First-principles data

crystal  symmetry  system  functional  remark  result  experiment
MoPt2  P6/mmm  -  RPA@PBEsol  doubtful: it includes the strain energy of another functional's geometry  energy of formation -0.23 eV/atom  -
BeCu2SnTe4  I-4  -  PET-MAD-S 1.6 (machine-learned potential)  -  volume 27.1 Å³/atom  -
W₂Hf₂C₃  #12  -  PET-OMat-S (machine-learned potential)  -  volume 12.8 Å³/atom  -
BiSb₅Te₉  #156  -  PET-OMAD-S+D3(BJ) (machine-learned potential)  without LO-TO splitting  top optical phonon 171 cm-1  -
HfZr5C3N3  Cm  -  PBEsol  -  density of states within about 0.4 eV of the Fermi level 0.303 states/eV per atom  -
Li₂SrGeS₃Se  #8  -  WC  doubtful: it includes the strain energy of another functional's geometry  energy of formation -1.30 eV/atom  -
VSi₂C₃  #36  Cmc21 ordering, 33% unlike pairs  optB86b-vdW  doubtful: it includes the strain energy of another functional's geometry  energy of formation -0.06 eV/atom  -
CaCrBr₆  #148  -  r²SCAN+rVV10  -  net moment 0.25 μB/atom  -
antimony trisulfide  #167  -  r²SCAN  -  onset of strong absorption (10 per μm) 1.954 eV; reflectance at 589 nm 37.12 %; refractive index at 589 nm 4.028; extinction coefficient at 589 nm 0.586; refractive index at 193 nm 1.224; extinction coefficient at 193 nm 1.546  Sb2S3 (amorphous): refractive index = 2.943 (at 800 nm, ellipsometry)
C₄H₆Cl₁₀Ge₄  #2  -  r²SCAN+D3(BJ)  -  volume 19.4 Å³/atom  -
SnGeO4  Cmmm  +2.4% biaxial strain in the (100) plane  CHGNet 0.3.0+D3(BJ) (machine-learned potential)  -  volume 11.3 Å³/atom  -
CaSn₂Te₃  #164  -  HSE06  -  onset of strong absorption (10 per μm) 1.731 eV; reflectance at 589 nm 50.25 %; refractive index at 589 nm 5.594; extinction coefficient at 589 nm 1.223; refractive index at 193 nm 0.930; extinction coefficient at 193 nm 1.645  -